Computed values

At the PBEsol+D3 level, rhombohedral RbLaS2 (R-3m) shows an effective mass of electrons of 0.60 m₀. According to vdW-DF-cx, Au2CdSiSeTe3 (P1) has an effective mass of electrons of 0.31 m₀. According to WC, rhombohedral NaScSn2O6 (R3) has an effective mass of electrons of 0.39 m₀. According to r2SCAN+rVV10+SOC, rhombohedral BaSrSbCl (R3m) has an effective mass of electrons of 0.42 m₀.